{"formula": "single Cu adatom at an Sb-substituted A-type step of Cu(111), with every second edge atom replaced by Sb", "xc": "r2SCAN+rVV10", "remark": "this method missed its lab check on metal adatoms; the adatom is metastable, as it's lower once it enters or rearranges the surface; the added element's arrangement is assumed", "E_ad at the lower side of the step edge (isolated-atom reference, negative = stable) [eV]": -3.663}